Computed values

Task: estimate the r²SCAN result for the (11$\bar{2}$3) surface of InRu$_4$Zr$_3$ (R$\bar{3}$m).
Answer: E$_{vac}$ − E$_F$ 3.90 eV

Task: estimate the a constant relaxation time in r2SCAN with spin-orbit coupling result for AlKSb$_4$ (Pnma) (temperature: 300, doping: 20).
Answer: constant-relaxation-time thermoelectric power for 10²⁰ electrons/cm³ at 300 K -64 uV/K and thermopower at 300 K for hole doping of 10²⁰ cm⁻³ within the constant scattering time approximation 66 uV/K

Task: estimate the r²SCAN result for the Va$_\text{Co}$ (q = 0) defect in Al$_9$Co$_3$Nd$_2$ (Cmcm) (remark: 4f moments left out).
Answer: total magnetic moment change ΔM upon vacancy formation 0.00 Bohr magnetons

Q: What does r²SCAN give for GaNiO$_3$ (P$\bar{1}$)?
A: The calculated band-gap energy is 0.57 eV.

Q: What does r2SCAN with the RPA's correction give for the Va$_\text{Pt}$ (q = 0) defect in CuPt$_7$ (Fm$\bar{3}$m)?
A: The Pt vacancy formation energy with RPA correction is 1.29 eV.

Task: estimate the DD-RSH-CAM with spin-orbit coupling result for CaP$_2$Sr$_2$ (Pnma).
Answer: calculated band-gap energy 1.49 eV

Task: estimate the r2SCAN+rVV10 result for AgCuCdGeSe4 (I-4).
Answer: calculated minimum direct band gap 0.13 eV

Q: What does r2SCAN+rVV10 give for ordered NiGe$_{0.5}$Si$_{0.5}$ (P2$_1$/m)?
A: The volume is 12.5 Å3/atom.

Q: What does r²SCAN give for the (0 0 1) surface of B$_3$Nb (C2/c)?
A: The E$_{vac}$ − E$_F$ is 6.33 eV.

Q: What does r²SCAN give for Ti$_4$CH$_3$ (R$\bar{3}$m)?
A: The formation energy is -0.56 eV per atom.

Task: estimate the r²SCAN result for CdTe.
Answer: electronic dielectric permittivity ε$_{el}$ (r2SCAN meta-GGA) 7.47
As measured, it has an electronic permittivity of 7.3 (single crystal, 293 K, polished on pitch, infrared reflectivity).

Q: What does HSE06 give for MoO$_5$Ra$_2$ (P1)?
A: The calculated band-gap energy is 3.86 eV.

Task: estimate the r2SCAN+rVV10 result for Ba$_4$ORbSb$_3$ (I4/mcm).
Answer: G 18 GPa and elastic modulus (E) 45 GPa

Q: What does r2SCAN+rVV10 give for NbSe$_4$Zr (P2/m)?
A: The mass density is 5.86 g cm⁻³, the decomposition energy (negative if stable) is 59 meV/atom, the atomisation energy per atom is 5.16 eV per atom and the density of states at the Fermi level is 0.41 per eV per atom.

Task: estimate the the study of doping limits (r2SCAN, against HSE06's band edges) result for AgAlSTe (I2$_1$2$_1$2$_1$).
Answer: depth of the n-type pinning level below the bottom of the conduction band 0.76 eV

Task: estimate the r2SCAN+U result for the (0 0 1) surface of triclinic CuO$_4$W.
Answer: surface energy 0.44 J/m²